Computed values

Within r2SCAN+rVV10, NpCoCsS3 [Cmcm, No. 63] is found to have a total magnetic moment per atom of 0.00 μB per atom.

Within r2SCAN meta-GGA, FeSi3 [P2_1/m, No. 11] is found to have a total magnetic moment per atom of 0.00 μB per atom.

TcKF5 [C2/c, No. 15] was studied in r2SCAN meta-GGA, where its total magnetic moment per atom equals 0.00 μB per atom.

Within r2SCAN meta-GGA, TiVCr [I4mm] is found to have a total magnetic moment per atom of 0.00 μB per atom.

Within r2SCAN meta-GGA, Ga2Bi5O12 [C2/m, No. 12] is found to have a total magnetic moment per atom of 0.05 μB per atom.

Within r2SCAN+rVV10, Bi2La5Sb2 [Cmce, No. 64] is found to have a total magnetic moment per atom of 0.22 μB per atom.

Within r2SCAN+U+rVV10, KBiMnBr6 [P-31c] is found to have a total magnetic moment per atom of 0.00 μB per atom.

Cs5Am2S4AtCl8 [Immm] was studied in r2SCAN+rVV10, where its total magnetic moment per atom equals 0.00 μB per atom.

CrPS4 [C2/m] was studied in r2SCAN+rVV10, where its total magnetic moment per atom equals 0.00 μB per atom.

Within r2SCAN meta-GGA, GdLiSi [P-62m, No. 189] is found to have a total magnetic moment per atom of 0.00 μB per atom.

Within r2SCAN meta-GGA, CuAc4LiO8 [Cmmm, No. 65] is found to have a total magnetic moment per atom of 0.00 μB per atom.

Within r2SCAN meta-GGA, CoFeAs4 [P2/m, No. 10] is found to have a total magnetic moment per atom of 0.00 μB per atom.